DFT results

| formula | method | separation work [J/m2] | d$_{min}$ (film–substrate) [Å] | interfacial dipole energy [eV] |
|---|---|---|---|---|
| KI (100)/Sr$_4$P$_2$O (001) junction | r2SCAN+rVV10 | 0.609 | 3.31 | 0.291 |
| R-3m Sr3V2O8(01-15) on R-3m Ba3V2O8(01-15), fit 2 | r2SCAN+rVV10 | 1.64 | 2.47 | 0.0128 |